r²SCAN+SOC gives CB electrons in BaSb<sub>2</sub> (space group No. 11) (remark: The undoped crystal's own electrons and holes change the coefficient by 10 μV/K or more up to 10²⁰ per cm³ at 300 K, up to 10²⁰ at 600 K and up to 10²¹ at 900 K, and the second set's often at heavier doping and lower temperature too. Those values hang on the overlap, and on giving electrons and holes the same relaxation time. r2SCAN can close a real gap) a Seebeck coefficient at 600 K (doping 1e+18 per cm³) of -36 μV/K, a Seebeck coefficient at 600 K (doping 1e+19 per cm³) of -40 μV/K, a Seebeck coefficient at 600 K (doping 1e+20 per cm³) of -73 μV/K and a Seebeck coefficient at 600 K (doping 1e+21 per cm³) of -77 μV/K.